Simulation summary

At the HSE06-D3(BJ)//r²SCAN+rVV10 level, the reaction BuSH → SBu* + H* (by S-H scission, opening one of the surface's Si-Si bonds; BuSH = butanethiol) on Si(110) slab with one H adsorbed on each Si atom of the top layer (1.25 nm² cell) (remark: not checked against measurements) shows a reaction energy (from the separated reactants to the adsorbed products) of -0.27 eV.
According to ωB97M-V//r²SCAN+rVV10, the reaction [C6H6N]* + Ru(tmm)(CO)3 → [C6H6N]Ru(tmm)(CO)2* + CO (Ru(tmm)(CO)3 = tricarbonyl(trimethylenemethane)ruthenium) at a full inhibitor layer of aniline (bound by aniline → C6H6N* + H*; 1.4 per nm²), less one molecule per cell, on dried amorphous SiO2, with strained, exposed Si and 1.4 free OH per nm² (1.45 nm² cell) (remark: not checked against measurements; one patch of a glass that a learned potential made; the separated products may be too high; the slab has a lower form) has a reaction energy (from the separated reactants to the separated products) of 1.10 eV.
According to optB88-vdW//rev-vdW-DF2, the reaction Ru(PhEt)(chd)* + O* → Ru(cyclo[C(CHCH3)CHCHCHCHCH])(chd)* + OH* on Ru(0001) (PhEt: ethylbenzene, chd: 1,3-cyclohexadiene) (remark: this method puts whole depositions too far uphill) has a reaction energy (each species adsorbed separately) of -1.79 eV.
According to RPBE//rev-vdW-DF2, the reaction Mo(PhEt)* + O* → Mo(cyclo[C(CHCH3)CHCHCHCHCH])* + OH* on Mo(110) (PhEt: ethylbenzene) (remark: this method puts whole depositions too far uphill) has a reaction energy (each species adsorbed separately) of 0.99 eV.
At the RPBE//rev-vdW-DF2 level, CH2NH2* → CHNH2* + H* on the Al-terminated Al3Ti(110) surface (remark: not checked against measurements) shows a reaction energy (each species adsorbed separately) of 1.03 eV.
At the PBE0-D3(BJ) on r²SCAN+rVV10 geometries level, the reaction Si-CH3 + H2O → Si-OH + CH4 of one molecule with one Si-CH3 bond in non-crystalline SiC hydrogenated to 42 at.% H (cell formula Si40C44H60) (at one 1.85 Å bond picked for a low transition state, with the attacked Si bonded to 4 C, and the leaving C to 3 H and 1 Si at angles of 105°, 111° and 116° to the bond) (remark: the same calculation in r2SCAN+rVV10 missed its lab check on reaction energies; the glass is a bond-switching model) shows a reaction energy (from the free gas and the empty glass, with the by-product removed to the gas, negative if favourable) of -1.19 eV.
According to r²SCAN+rVV10//rev-vdW-DF2, the H2O* + Cl* → HCl* + OH* step on the (111) surface of Ir (remark: not checked against measurements) has a reaction energy (each species adsorbed separately) of 1.53 eV.
At the r²SCAN+rVV10 level, the reaction Si-O + H2 → Si-H + H-O of one molecule with one Si-O bond in amorphous silicon oxycarbide with 9% C and no H (modelled as Si42C10O64) (at one 1.68 Å bond picked for a low product, with the attacked Si bonded to 3 O and 1 C, and the leaving O to 2 Si at an angle of 125° to the bond) (remark: this method missed its lab check on reaction energies; the glass is a bond-switching model) shows a reaction energy (from the free gas and the empty glass, negative if favourable) of -0.44 eV.
According to RPBE//rev-vdW-DF2, the elementary step CHF3* + * → CF3* + H* on Rh(111) (remark: not checked against measurements) has a reaction energy (each species adsorbed separately) of 0.14 eV.
According to r²SCAN+rVV10//rev-vdW-DF2, the reaction SiICH2CHCH2* → SiCH2CHCH2* + I* on Si-terminated PtSi(011) (axes b < a < c) (remark: not checked against measurements) has a reaction energy (each species adsorbed separately) of -0.28 eV.
According to rev-vdW-DF2//r²SCAN+rVV10, the reaction O-H* + HfCpCl3 → O-Hf(C5H5)Cl2* + HCl (HfCpCl3 = trichloro(cyclopentadienyl)hafnium) at a full inhibitor layer of bis(dimethylamino)dimethylsilane (bound by SiMe2(NMe2)2 + H* → SiC4H12N* + C2H7N; 1.7 per nm²) on amorphous HfO2 with 6.7 OH per nm² (1.19 nm² cell) (remark: not checked against measurements; one patch of a glass that a learned potential made) has a reaction energy (from the separated reactants to the separated products) of 1.02 eV.
At the rev-vdW-DF2//r²SCAN+rVV10 level, the etch step *WOF2 + *F → WOF3(g) (the W is an adatom, and takes F from the terrace) on W(110) with 8.0 F/nm² on the terrace (1.13 nm² cell) (remark: not checked against measurements) shows a reaction energy (to the adsorbed products, before desorption) of -0.11 eV.
According to optB88-vdW//rev-vdW-DF2, SiClI* → SiCl* + I* on the Si-terminated NiSi2(111) surface (remark: not checked against measurements) has a reaction energy (each species adsorbed separately) of -0.20 eV.
At the RPBE//rev-vdW-DF2 level, COH* → OH* + C* on Si-terminated IrSi(011) (b < a < c setting) (remark: not checked against measurements) shows a reaction energy (each species adsorbed separately) of -0.24 eV.
At the r²SCAN+rVV10 level, the reaction EtOH → C2H5O* + H* (by C-H scission; EtOH = ethanol) on clean (111) facet of Cu (0.88 nm² cell) (remark: not checked against measurements) shows a reaction energy (from the separated reactants to the adsorbed products, with the surface annealed) of 0.14 eV.
At the r²SCAN+rVV10//rev-vdW-DF2 level, the reaction TaHCp2* → TaH(Cp)* + (Cp)* on Si-terminated TaSi2(10-12) (remark: this method puts whole depositions too far uphill) shows a reaction energy (each species adsorbed separately) of -1.20 eV.
At the ωB97M-V//r²SCAN+rVV10 level, the reaction Ru(tmm)(CO)3 → Ru(tmm)(CO)2* + CO (Ru(tmm)(CO)3 = tricarbonyl(trimethylenemethane)ruthenium) at a full inhibitor layer of butanethiol (bound by BuSH + OH* → C4H9S* + H2O; 3.0 per nm²), less one molecule per cell, on monoclinic ZrO2(-111), hydroxylated (4.5 bridging OH per nm²) (1.33 nm² cell) (remark: not checked against measurements; other bonds change too) shows a reaction energy (from the separated reactants to the adsorbed products) of -0.15 eV and a reaction energy (from the separated reactants to the separated products) of 0.15 eV.
According to r²SCAN+rVV10//rev-vdW-DF2, the reaction TiCpCl3* + H* → TiCpCl2* + HCl* on Si-terminated C54-TiSi2(111) (remark: this method puts whole depositions too far uphill) has a reaction energy (each species adsorbed separately) of 0.85 eV.
At the rev-vdW-DF2 level, the reaction Al(C2H5)(EtCp)* → Al(C2H5)* + (EtCp)* on Al/Ni-terminated NiAl(110) (remark: this method puts whole depositions too far uphill) shows a reaction energy (each species adsorbed separately) of -0.04 eV.
According to r²SCAN+rVV10//rev-vdW-DF2, the reaction Ru(C6H6)(chd)* → Ru(chd)* + C6H6* on Al-terminated RuAl(100) (chd: 1,3-cyclohexadiene) (remark: this method puts whole depositions too far uphill) has a reaction energy (each species adsorbed separately) of -2.21 eV.
According to ωB97M-V//r²SCAN+rVV10, the reaction Ru(dmbd)(CO)3 → Ru(dmbd)(CO)2* + CO (Ru(dmbd)(CO)3 = tricarbonyl(2,3-dimethylbutadiene)ruthenium) at a full inhibitor layer of butanal (bound by butanal → C4H8O*; 0.9 per nm²) on amorphous Si3N4 film surface with NH2 and NH site densities of 4.3 and 4.3 nm⁻², respectively (1.16 nm² cell) (remark: not checked against measurements; a spectator ligand has slipped on or left its metal; its edge-sharing tetrahedra may be unusually reactive; one patch of a glass that a learned potential made; the slab has a lower form) has a reaction energy (from the separated reactants to the separated products) of 1.15 eV.
According to rev-vdW-DF2, the reaction cyclo[CH(SiH)CHCHCHCH]* → (Cp)* + SiH* on Ni/Si-terminated NiSi(010) (axes b < a < c) (remark: not checked against measurements) has a reaction energy (each species adsorbed separately) of -0.24 eV.
At the r²SCAN+rVV10//rev-vdW-DF2 level, CH3C(CH3)NCHC* → CH3C(CH2)NCHC* + H* on the Si-terminated CoSi2(111) surface (remark: not checked against measurements) shows a reaction energy (each species adsorbed separately) of 0.01 eV.
According to RPBE//rev-vdW-DF2, the reaction Co(tmeda)Cl2* + Al* → Co(tmeda)Cl* + AlCl* on Al/Co-terminated CoAl(110) (tmeda: tetramethylethylenediamine) (remark: this method puts whole depositions too far uphill; may include the slab's own magnetism) has a reaction energy (each species adsorbed separately) of -1.77 eV.